Calculated properties

the reaction Rh(PF3)* → Rh* + PF3* on Al/Rh-terminated RhAl(110) was studied in optB88-vdW//rev-vdW-DF2 (remark: this method puts whole depositions too far uphill), where its reaction energy for separately adsorbed reactants and products equals 0.07 eV. the reaction C6H6* → cyclo[CCHCHCHCHCH]* + H* on Si-terminated hexagonal MoSi2(10-11) was studied in optB88-vdW//rev-vdW-DF2 (remark: not checked against measurements), where its reaction energy for separately adsorbed reactants and products equals -0.19 eV. Within r2SCAN+rVV10//rev-vdW-DF2, dissociation of adsorbed AlBrI into AlI* and Br* on Al-terminated Al₃Ti(110) (remark: this method puts whole depositions too far uphill) is found to have a reaction energy for separately adsorbed reactants and products of 0.36 eV. the surface reaction CH₃N(C)CH₂CHCH₂(ads) + O(ads) → CH₃N(C)CH₂CCH₂(ads) + OH(ads) on Ni(111) was studied in r2SCAN+rVV10//rev-vdW-DF2 (remark: not checked against measurements), where its reaction energy for separately adsorbed reactants and products equals 0.14 eV. Within rev-vdW-DF2//r2SCAN+rVV10, the reaction O-H* + Ru(tmm)(CO)3 → O-Ru(CO)3(tmm·H)* (Ru(tmm)(CO)3 = tricarbonyl(trimethylenemethane)ruthenium) at a full inhibitor layer of aniline (bound by aniline + OH* → C6H6N* + H2O; 2.3 per nm²) on hydroxylated monoclinic ZrO₂(1̄11) with 4.5 bridging OH nm⁻² (simulation cell cross-section 1.33 nm²) (remark: not checked against measurements) is found to have an energy change of reaction from isolated reactants to adsorbed products of 0.37 eV. Within rev-vdW-DF2//r2SCAN+rVV10, the etch step (*Ge)2GeBr2 + HBr(g) → (*Ge)GeBr3 + *GeH (HBr breaking the Ge-Ge back bond; once the site has reacted with 1 Br2) on (111) surface of germanium with one Br atop every top-layer Ge atom (1.25 nm^2 surface supercell) (remark: not checked against measurements; an adsorbed atom starts beneath the surface; includes the strain of a crowded layer; other bonds change too) is found to have an energy of reaction, separated reactants to product of -1.72 eV. Within RPBE//rev-vdW-DF2, the reaction hfac* + HI* → Hhfac* + I* on Ru(0001) (Hhfac: hexafluoroacetylacetone (enol), hfac: hexafluoroacetylacetonate) (remark: not checked against measurements) is found to have a reaction energy for separately adsorbed reactants and products of -1.87 eV. Within rev-vdW-DF2//r2SCAN+rVV10, the reaction O-H* + Si2H6 → O-SiH3* + SiH4 on amorphous Al₂O₃ surface bearing 7.2 OH groups per nm² (simulation cell cross-section 1.11 nm²) (remark: not checked against measurements; one patch of a glass that a learned potential made; other bonds change too; the slab has a lower form) is found to have an energy change of reaction from isolated reactants to adsorbed products of -1.49 eV, an energy of the separated products relative to the separated reactants of -1.23 eV and an energy of desorption of the volatile product of 0.25 eV. Within RPBE//rev-vdW-DF2, the reaction MoO(NH2)* → MoO* + NH2* on Mo/N-terminated β-Mo2N(001) (remark: this method puts whole depositions too far uphill) is found to have a reaction energy for separately adsorbed reactants and products of 1.22 eV. Within optB88-vdW//rev-vdW-DF2, the reaction CH3CH* → CH3C* + H* on Si-terminated Mo3Si(110) (remark: not checked against measurements) is found to have a reaction energy for separately adsorbed reactants and products of 0.33 eV. Within RPBE//rev-vdW-DF2, the reaction HCOOH* → CHOH* + O* on Mo(321) (remark: not checked against measurements) is found to have a reaction energy for separately adsorbed reactants and products of -0.76 eV. the H-loss step CH₃NH* → CH₂NH* + H* on the ScSi(010) slab (Sc/Si-terminated, bulk cell edges c < a < b) was studied in optB88-vdW//rev-vdW-DF2 (remark: not checked against measurements), where its reaction energy for separately adsorbed reactants and products equals 0.58 eV. The reaction C5H9O2* + H* → tBuCOOH at a full inhibitor layer of pivalic acid (bound by tBuCOOH + OH* → C5H9O2* + H2O; 2.8 per nm²) on amorphous SiO₂ surface bearing 4.1 OH groups per nm² (simulation cell cross-section 1.45 nm²) was studied in optB88-vdW//r2SCAN+rVV10 (remark: r2SCAN+rVV10 missed its lab check on layers' densities and losses; one patch of a glass that a learned potential made; the slab has a lower form), where its ΔE_rxn (adsorbed products) equals 1.01 eV, its ΔE_r (gaseous product desorbed) equals 2.00 eV and its energy of desorption of the volatile product equals 0.99 eV. Within ωB97M-V//r2SCAN+rVV10, the reaction [C2H5O]* + Hf(NMe2)4 → NMe2* + [C2H5O]Hf(NMe2)3 (Hf(NMe2)4 = tetrakis(dimethylamido)hafnium) at a full inhibitor layer of ethanol (bound by EtOH + OH* → C2H5O* + H2O; 5.9 per nm²) on amorphous HfO₂ surface bearing 6.7 OH groups per nm² (simulation cell cross-section 1.19 nm²) (remark: not checked against measurements; one patch of a glass that a learned potential made) is found to have an energy change of reaction from isolated reactants to adsorbed products of -0.43 eV and an energy of the separated products relative to the separated reactants of 0.37 eV. The reaction Si-CH3 + HF → Si-F + CH4 of one molecule with one Si-CH3 bond in organosilica glass (SiCOH) with equimolar CH3 and Si (model composition Si₂₂C₂₂O₃₃H₆₆) (attack at the Si of one SiO3C1 unit, 1.84 Å bond taken as typical, leaving C attached to 3 H and 1 Si at 110°, 111° and 113° to this bond) was studied in r2SCAN+rVV10 (remark: this method missed its lab check on reaction energies; the glass is a bond-switching model), where its reaction energy ΔE (from the isolated molecule and bare glass, byproduct released as gas, negative if favorable) equals -1.58 eV. the reaction SiHOCH(CH2N(CH3)2)(CH3)* → SiOCH(CH2N(CH3)2)(CH3)* + H* on Ni/Si-terminated NiSi(010) (axes b < a < c) was studied in rev-vdW-DF2 (remark: not checked against measurements), where its reaction energy for separately adsorbed reactants and products equals -0.27 eV.